DFT results

According to HSE06, rock-salt VN (space group Fm-3m) has an energy of formation of -1.32 eV per atom. Measurements on it find a formation enthalpy of -217 kJ/mol (298 K).
At the r²SCAN+rVV10 level, EuF2 (space group Fm-3m) (remark: without LO-TO splitting) shows a top optical phonon of 295 cm⁻¹.